First-principles data

With DD-PBE0, we obtain for substitutional Cl at the O site in a-InGaZnO with In:Ga:Zn = 1:1:2 (at an O site originally bonded to Zn at 1.97 Å, In at 2.12 Å, In at 2.17 Å, In at 2.30 Å, Fermi level at the conduction band minimum, against ½Cl2 and ½O2) (remark: a learned potential made the glass; not checked against measurements; one site in one model; includes a lasting rearrangement of the glass) a ΔEf (charge +1) of 2.49 eV and a ΔEf (charge -1) of 1.68 eV.
Calculations on an O vacancy near the interface of amorphous HfO2 on amorphous In3GaZn2O8 (0.1 Å into the amorphous HfO2 from interface 1, at a site bonded to 2 Hf + 1 Zn, Fermi level at the VBM of amorphous In3GaZn2O8, against O2 molecules) with HISS (remark: one site in one model; not converged with the cell's size; a lower structure may be missing; not checked against measurements) yield a ΔEf, charge state +2 of -2.63 eV.
With optB88-vdW//rev-vdW-DF2, we obtain for Al(N(CH3)2)Cp adsorbed on Al-terminated θ-CuAl2(001) (remark: the same calculation in rev-vdW-DF2 missed its lab check) a reaction energy to form it from solid aluminum and gaseous CH4, NH3 and H2 of 5.41 eV.
With rev-vdW-DF2, we obtain for SiCl3 adsorbed on Si-terminated tetragonal MoSi2(112) precovered with 12.1 O per nm² (1.24 nm² cell) (remark: this method missed its lab check on clean surfaces; the surface itself rearranges; the layer rearranges into a lower form than its reference; may include a further rebuilding of the surface) a formation energy E_f with respect to gaseous HCl, SiH4 and H2 of -2.94 eV.
With optB88-vdW//rev-vdW-DF2, we obtain for Rh(cyclo[CCHCHCHCH])(CO)2 adsorbed on Rh(211) (remark: the same calculation in rev-vdW-DF2 missed its lab check) a reaction energy to form it from solid rhodium and gaseous CH4, H2O and H2 of 6.02 eV.
With HISS, we obtain for interstitial hydrogen near the interface between amorphous Al2O3 and the underlying amorphous In3GaZn2O8 (2.1 Å into the amorphous In3GaZn2O8 from interface 1, bonded to 1 O at charge +1, bonded to 1 In + 1 Zn at charge -1, Fermi level at the VBM of amorphous In3GaZn2O8, against H2 molecules) (remark: one site in one model; not checked against measurements) a ΔEf, charge state -1 of 3.98 eV.
With DD-PBE0, we obtain for fluorine interstitial defect in a-In-Ga-O, In/Ga = 2/1 (at a site where it rests at charge -1 as a fluoride ion, with F bonded to In at 2.09 Å, In at 2.40 Å, In at 2.41 Å, Fermi level at the conduction band minimum, against ½F2) (remark: a learned potential made the glass; not checked against measurements; one site in one model; includes a lasting rearrangement of the glass) a ΔEf (charge -1) of -3.42 eV.
Calculations on the cyclo-CH(O)CHCHCHCH adsorption structure on Ni(111) with r²SCAN+rVV10//rev-vdW-DF2 (remark: the same calculation in rev-vdW-DF2 missed its lab check) yield a formation energy E_f with respect to gaseous H2O, CH4 and H2 of 5.68 eV.
Calculations on CH3CHCHC adsorbed on Ru(10-11) with rev-vdW-DF2 (remark: this method missed its lab check) yield a formation energy referenced to gas-phase CH4 and H2 of 2.27 eV.
Calculations on CHCNCH on Ir(111) with r²SCAN+rVV10//rev-vdW-DF2 (remark: the same calculation in rev-vdW-DF2 missed its lab check) yield a formation energy E_f with respect to gaseous CH4, NH3 and H2 of 4.18 eV.
Calculations on oxygen interstitial defect in a-In-Ga-O, In/Ga = 1/1 (at a site where it rests at charge 0 as a peroxide ion, with O bonded to Ga at 1.96 Å, Ga at 2.01 Å, and O bonded to Ga at 1.89 Å, Fermi level at the conduction band minimum, against ½O2) with DD-PBE0 (remark: a learned potential made the glass; not checked against measurements, and a related check on crystals missed; a single hole may be bound too weakly; one site in one model) yield a ΔEf (charge -1) of 0.08 eV.
With HSE06 hybrid DFT, we obtain for O_i in a-In-Ga-Zn-O (In:Ga:Zn = 3:2:1) (at a site where it rests at charge 0 as a peroxide ion, with O bonded to In at 2.15 Å, Zn at 2.17 Å, In at 2.55 Å, and O bonded to Ga at 1.88 Å, Zn at 2.19 Å, Fermi level at the conduction band minimum, against ½O2) (remark: a learned potential made the glass; not checked against measurements, and a related check on crystals missed; a single hole may be bound too weakly; one site in one model) a ΔEf (charge -1) of 0.37 eV.
With r2SCAN meta-GGA, we obtain for fluorine interstitial defect in a-In-Ga-O, In/Ga = 3/1 (at a site where it rests at charge -1 as a fluoride ion, with F bonded to Ga at 1.95 Å, In at 2.33 Å, Fermi level at the conduction band minimum, against ½F2) (remark: a learned potential made the glass; not checked against measurements; one site in one model) a ΔEf (charge -1) of -2.60 eV.
Calculations on BOC(CF3)(CHC(CF3)(O)) adsorbed on Cu(111) with optB88-vdW//rev-vdW-DF2 (remark: the same calculation in rev-vdW-DF2 missed its lab check) yield an E_f vs. BH3(g), H2O(g), CH4(g), HF(g) and H2(g) of 8.25 eV.
Calculations on Ta(CO)4 adsorbed on N-terminated ε-TaN(10-11) with r²SCAN+rVV10//rev-vdW-DF2 (remark: the same calculation in rev-vdW-DF2 missed its lab check) yield a reaction energy to form it from solid tantalum and gaseous CH4, H2O and H2 of 4.23 eV.
With HSE06 hybrid DFT, we obtain for one N atom replacing one O atom in amorphous In-Zn oxide (In:Zn atomic ratio 1:1) (at an O site originally bonded to Zn at 1.92 Å, Zn at 1.96 Å, Zn at 2.04 Å, In at 2.21 Å, Fermi level at the conduction band minimum, against ½N2 and ½O2) (remark: a learned potential made the glass; not checked against measurements, and a related check on crystals missed; one site in one model; includes a lasting rearrangement of the glass) a ΔEf (charge +1) of 4.52 eV.
With HSE06 hybrid DFT, we obtain for vacant O site in amorphous In–Zn oxide (In:Zn = 1:3) (mean over 6 sites with 2 In + 2 Zn around the O site, Fermi level at the conduction band minimum, against ½O2) (remark: a learned potential made the glass; not checked against measurements) a ΔEf (charge +2) of 2.64 eV.
With HSE06 hybrid DFT, we obtain for interstitial O in amorphous In-Ga-Zn oxide (In:Ga:Zn = 2:1:2) (at a site where it rests at charge 0 as a peroxide ion, with O bonded to Zn at 1.99 Å, Zn at 1.99 Å, and O bonded to Zn at 1.96 Å, In at 2.24 Å, Fermi level at the conduction band minimum, against ½O2) (remark: a learned potential made the glass; not checked against measurements, and a related check on crystals missed; a single hole may be bound too weakly; one site in one model; a lower form of another sort isn't counted) a ΔEf (charge -1) of 0.52 eV.
Calculations on Cp adsorbed on Si-terminated C54-TiSi2(111) precovered with 8.8 Si per nm² (1.36 nm² cell) with rev-vdW-DF2 (remark: this method missed its lab check on clean surfaces) yield a formation energy referenced to gas-phase CH4 and H2 of 5.45 eV and a change in E_ads with respect to the pristine surface (positive = less strongly bound) of 0.16 eV.
Calculations on MoHCl4 on Mo(110) with optB88-vdW//rev-vdW-DF2 (remark: the same calculation in rev-vdW-DF2 missed its lab check; some starts fell apart, so it may be short-lived) yield a ΔEf (vs. Mo(s), HCl(g), H2(g)) of -5.98 eV.
Calculations on SiF2N(CH3)2 adsorbed on Si-terminated PtSi(011) (axes b < a < c) with rev-vdW-DF2 (remark: this method missed its lab check) yield an E_f vs. CH4(g), NH3(g), SiH4(g), HF(g) and H2(g) of -2.76 eV.
Calculations on chlorine interstitial defect in a-In-Ga-O, In/Ga = 1/2 (at a site where it rests at charge -1 as a chloride ion, with Cl bonded to Ga at 2.38 Å, In at 2.55 Å, In at 2.75 Å, Fermi level at the conduction band minimum, against ½Cl2) with r2SCAN meta-GGA (remark: a learned potential made the glass; not checked against measurements; one site in one model; includes a lasting rearrangement of the glass) yield a ΔEf (charge -1) of -0.69 eV.
With r2SCAN meta-GGA, we obtain for chlorine interstitial defect in a-Ga-Zn-O, Ga/Zn = 1/5 (at a site where it rests at charge -1 as a chloride ion, with Cl bonded to Zn at 2.29 Å, Zn at 2.41 Å, Fermi level at the conduction band minimum, against ½Cl2) (remark: a learned potential made the glass; not checked against measurements; one site in one model) a ΔEf (charge -1) of -1.93 eV.
With r2SCAN meta-GGA, we obtain for one F atom replacing one O atom in amorphous In-Zn oxide (In:Zn atomic ratio 1:2) (at an O site originally bonded to Zn at 1.95 Å, Zn at 1.98 Å, In at 2.17 Å, In at 2.28 Å, Fermi level at the conduction band minimum, against ½F2 and ½O2) (remark: a learned potential made the glass; not checked against measurements; one site in one model; in a larger cell the conduction band may take its electrons) a ΔEf (charge -1) of 0.79 eV.
Calculations on AlClI on the mixed aluminum/nickel-terminated NiAl (110) surface with optB88-vdW//rev-vdW-DF2 (remark: the same calculation in rev-vdW-DF2 missed its lab check; some starts fell apart, so it may be short-lived) yield a reaction energy to form it from solid aluminum and gaseous HCl, HI and H2 of -3.60 eV.
Calculations on a substitutional nitrogen impurity (N_O) in amorphous In2O3 (mean over sites, Fermi level at the conduction band minimum, against ½N2 and ½O2) with r2SCAN meta-GGA (remark: a learned potential made the glass; not checked against measurements, and a related check on crystals missed) yield a ΔEf (charge +1) of 4.86 eV and a ΔEf (charge -1) of 4.63 eV.
With optB88-vdW//rev-vdW-DF2, we obtain for C2H5 adspecies on the Si termination of NbSi2(10-12) (remark: the same calculation in rev-vdW-DF2 missed its lab check) a formation energy referenced to gas-phase CH4 and H2 of 0.53 eV.
Calculations on interstitial O near the interface of amorphous HfO2 on amorphous InGaZnO4 (1.8 Å into the amorphous HfO2 from interface 1, bonded to 3 Hf at charge +2, bonded to 1 Ga + 2 Hf + 1 In at charge -2, Fermi level at the VBM of amorphous InGaZnO4, against O2 molecules) with r2SCAN meta-GGA (remark: one site in one model; its depth differs with its charge; not checked against measurements) yield a ΔEf, charge state -2 of 2.69 eV.
With HSE06 hybrid DFT, we obtain for a peroxide center from intrinsic hole trapping (q = +2) in amorphous indium-gallium-zinc oxide with a metal atom ratio of 2:1:1 (on atoms within a few Å of an O site at the top of the valence band, originally bonded to Zn at 1.90 Å, Ga at 1.97 Å, In at 2.05 Å, Fermi level at the conduction band minimum, against the perfect film) (remark: a learned potential made the glass; not checked against measurements, and a related check on crystals missed; one site in one model) a ΔEf (charge +2) of 3.00 eV.
Calculations on C2 adsorbed at the Ru/Si-terminated (110) face of CsCl-type RuSi with rev-vdW-DF2 (remark: this method missed its lab check) yield a formation energy referenced to gas-phase CH4 and H2 of 4.33 eV.
Calculations on Mo((CH3)3CN) adsorbed on Mo/N-terminated β-Mo2N(001) with RPBE//rev-vdW-DF2 (remark: the same calculation in rev-vdW-DF2 missed its lab check; the program warned about an electronic state) yield a reaction energy to form it from solid molybdenum and gaseous CH4, NH3 and H2 of 4.92 eV.
With HISS, we obtain for an O vacancy near the interface of amorphous Al2O3 on β-Ga2O3(-201) (6.0 Å into the β-Ga2O3 from interface 2, at a site bonded to 4 Ga, Fermi level at the VBM of β-Ga2O3, against O2 molecules) (remark: one site in one model; not checked against measurements) a ΔEf, charge state +2 of -3.05 eV, a ΔEf, charge state +1 of 1.82 eV and a ΔEf, charge state 0 of 5.32 eV.